DFT results

AlHCl₂ adsorbed on the Al/Ir-terminated IrAl(110) surface by r2SCAN+rVV10//rev-vdW-DF2 (remark: the same calculation in rev-vdW-DF2 missed its lab check on binding energies; a bond is so stretched that an adsorbate may be little more than its pieces) => ΔG of adsorption at 200 °C and a pressure of 10 Pa, harmonic adsorbate model -2.16 eV, ΔG of adsorption at 300 °C and a pressure of 10 Pa, harmonic adsorbate model -1.90 eV, ΔG of adsorption at 400 °C and a pressure of 10 Pa, harmonic adsorbate model -1.65 eV
Rh (rhodium) (Fm-3m), Al_{Rh} by PBEsol (remark: this method missed its lab check) => elastic dipole P, with P_ij = P δ_ij (positive for expansion of the host) 0.0 eV
the aqueous cleavage of the Si-C bond of Si(OSiH3)3-CH3 (a cluster model of a low-k organosilicate) by HF2⁻, 3 further explicit waters, etchant at 1 mol/L, associative path by B3LYP-D4/C-PCM (remark: this method missed its lab check) => rise in G at 25 °C evaluated between the same two points as the ωB97M-V barrier 189.3 kJ/mol
a free-standing (011) film of 12 cation layers cut from polar orthorhombic (Pca21) ZrO2, polar axis c, with 1 × (OH⁻ added on the positive face and H⁺ added on the negative face) per 38 Å² cell by r2SCAN on r2SCAN+rVV10 geometries (remark: not checked against measurements) => surface formation energy (mean of both faces, relative to the crystal and free H2O at 0 K) 1.1 J m⁻², E_rel w.r.t. monoclinic P21/c bulk and H₂O(g) at 0 K 272.4 meV per cation, E_rel of the parent crystal (reference: bulk monoclinic P21/c) 50.0 meV per cation